Simulation summary

* Ac<sub>2</sub>MnSnO<sub>6</sub> [C2/m, #12]: r2SCAN+U mean Bader charge (Mn) 1.53 e, mean Bader charge (Ac) 2.28 e, mean Bader charge (Sn) 2.50 e, mean Bader charge (O) -1.43 e